According to r2SCAN+rVV10, the reaction Si-Si + HBr → Si-Br + H-Si of one molecule with one Si-Si bond in hydrogenated amorphous silicon, with 10% H (modelled as H12Si108) (at one 2.31 Å bond picked as typical, with the attacked Si bonded to 4 Si, and the leaving Si to 4 Si at angles of 100°, 103° and 109° to the bond, in the product) (remark: a learned potential made the glass; other bonds change too; the molecule splits at another bond first; the attacked bond doesn't fully break) has a Bader charge on the attacked Si atom of 0.40 e, a Bader charge on the leaving Si atom of -0.12 e, an AIM charge on the bromine atom from the reactant molecule of -0.59 e and a Bader charge of the transferred hydrogen of -0.73 e.
At the r2SCAN level, Be migration by the vacancy mechanism in TaB2 [P6/mmm] (on Ta's site, paired with a vacancy of Ta) (remark: not checked against measurements; the ideal crystal is unstable in this method) shows a solute–vacancy binding energy (positive = attractive) of 0.52 eV.
According to r2SCAN, Li migration by the vacancy mechanism in RhAl [Pm-3m] (on Al's site, paired with a vacancy of Al) has a Bader charge on Li in the most stable configuration of 0.84 e, a μ(Li) in the lowest-energy state of 0 Bohr magnetons, a relaxation volume in the lowest-energy state of -8.6 Å^3, a shortest Li–Rh interatomic distance in the most stable configuration of 2.60 Å and a shortest Li–Al interatomic distance in the most stable configuration of 2.92 Å.
At the rev-vdW-DF2 level, the band of the Hf-Cl stretch of Cl bonded to Hf and Ti (2 modes per cell) at the reacting site after the step HfCl4 → HfCl3* + Cl* on adsorbate-free TiN(100) (1.2 nm² cell) (remark: not checked against measurements; the product may have lower forms; less sure, as it couples to atoms that were held) shows a surface-normal component of the infrared intensity per cell of 23 km/mol.
According to optB88-vdW//rev-vdW-DF2, the Al(CH3)I* → AlI* + CH3* step on Al-terminated D0₂₃ ZrAl3(110) (remark: the same calculation in rev-vdW-DF2 missed its lab check) has an activation energy (Ea) relative to the adsorbed reactant state of 0.41 eV.
At the r2SCAN+rVV10 level, AlMe2(OiPr) adsorbed on Si(111), with one Cl on each top Si atom (coverage 0.87 per nm², intact) (remark: at best metastable, as a reacted form is lower in r2SCAN+rVV10) shows a deformation energy of the substrate of 0.00 eV, a molecular deformation energy on adsorption of 0.03 eV, an adsorbate-surface interaction energy E_int at the adsorbed geometry of -0.51 eV and a nonlocal correlation contribution to the adsorption energy (dispersion) of -0.35 eV.
At the r2SCAN ΔSCF on r2SCAN+rVV10 geometries level, a C atom (bonded to 2 H, O and C) of intact adsorbed EtOH on bare Si0.5Ge0.5(100), with buckled dimers (p(2×2)) (coverage 0.82 per nm²) (remark: not checked against measurements; one random arrangement of the alloy) shows an initial-state part of the C 1s shift (relative to C bonded to 2 H, O and C in gaseous EtOH) of 2.03 eV.
At the PBEsol ΔSCF on r2SCAN+rVV10 geometries level, a surface Hf atom (bonded to 5 O, and to C of the adsorbate; 1.0 Å below the adsorbate-free surface's top heavy atom) beside reacted CF2 (split into CF (on Hf and O) and F (on Hf)) on clean m-HfO2(-111) (coverage 0.76 per nm²) (remark: its lab check passed, but had no case like this; its calibration, in a metal, may not carry over; other products may be lower; less sure for a transition metal in a compound) shows a Hf 4f7/2 binding energy (referenced to the vacuum level of the adsorbate-free surface, calibrated to one measured line) of 21.17 eV.
At the r2SCAN on r2SCAN+rVV10 geometries level, a C atom (in a molecule with no bond to the surface; bonded to 2 H, N and C; one of 2 alike) of intact adsorbed SiH3(NEt2) on (101) face of alpha-cristobalite SiO2 carrying 4.9 hydroxyls per square nanometre as single silanols (coverage 0.61 per nm²) shows an initial-state Bader charge of C (no core hole) of 0.37 e, a final-state Bader charge of C, including the core-hole charge of -0.73 e, a Bader electrons gained by the adsorbate upon core-hole creation (overestimates the charge transfer) of 0.07 and a peak-to-peak variation of the initial-state carbon 1s shift among like atoms of 0.28 eV.
At the r2SCAN+rVV10 level, orthorhombic antipolar HfO2 (space group No. 61, Pbca) containing yttrium on 6.25% of its cation sites and charge-balancing oxygen vacancies on 1.56% of its O sites (clamped to the polar phase's (001) plane at +1% biaxial strain, in its own lowest orientation, one quasi-random Hf30Y2O63 cell) shows a volume per cation of 33.60 Å^3 and an average in-plane stress (positive = tensile, negative = compressive) of 3.2 GPa.
At the r2SCAN level, Zn diffusion along the Σ13 (320)[001] symmetric tilt grain boundary in fcc Cu (remark: this method missed its lab check) shows an activation energy for diffusion along [001] (including any defect formation energy) of 0.84 eV and an activation energy for diffusion along [2-30] (including any defect formation energy) of 1.45 eV.
At the r2SCAN+rVV10 level, (Mg,Ta)-codoped HfO2 in the non-polar Pbcn phase, with Mg on 6.25% and Ta on 12.5% of cation sites (stress-free, one quasi-random Hf26Ta4Mg2O64 cell) (remark: not checked against measurements) shows a minimum pseudocubic lattice parameter of 4.884 Å, an intermediate pseudocubic lattice parameter of 5.170 Å and a longest pseudocubic axis of 5.669 Å.
According to r2SCAN, an O atom (bonded to 3 In and 1 Zn; 3.43 Å from the defect) at interstitial H (charge -1; as a hydroxyl; nearest metals Ga at 2.3 Å, In at 2.5 Å, Ga at 2.5 Å, In at 2.6 Å and In at 2.9 Å) in amorphous InGaZnO_x (In/Ga/Zn molar ratio 3/2/1) (remark: such values missed their lab check; a learned potential made the glass; metals trap two of the electrons, and in HSE06 such forms are almost never as stable as charge +1; includes a lasting rearrangement of the glass) has a NQCC C_Q for ¹⁷O of 2.90 MHz and an asymmetry parameter η of the electric field gradient tensor of 0.20.
According to PBEsol ΔSCF on r2SCAN+rVV10 geometries, a C atom (bonded to H and 2 C; one of 2 alike) of intact adsorbed thiophene on TiO2(101) (anatase, clean surface) (coverage 0.86 per nm²) (remark: its lab check passed, but had no case like this) has a C 1s binding energy (referenced to the vacuum level of the adsorbate-free surface, calibrated to one measured line) of 290.03 eV.
At the PBE0-D3(BJ)//ωB97X-D3(BJ) level, the entrance-channel complex of the gas-phase SiBr4 + Al(C2H5)3 → SiBr3CH2CH3 + Al(C2H5)2Br exchange reaction (singlet) (remark: not checked against measurements) shows an enthalpy minus the summed enthalpies of the isolated reactants, all at 298 K of -27.4 kJ mol⁻¹.
At the r2SCAN ΔSCF on r2SCAN+rVV10 geometries level, a Cl atom (in Cl3Ti; bonded to Ti, and to 2 Y of the surface; one of 2 alike) of the adsorbed product of the step O-H* + TiCl4 → O-TiCl3* + HCl on hydroxylated bixbyite Y2O3(111), with 3.1 bridging OH per nm² (coverage 0.52 per nm²) (remark: its lab check passed, but had no case like this; the product may have lower forms) shows a Cl 2p3/2 binding energy (referenced to the vacuum level of the adsorbate-free surface, calibrated to one measured line) of 202.72 eV.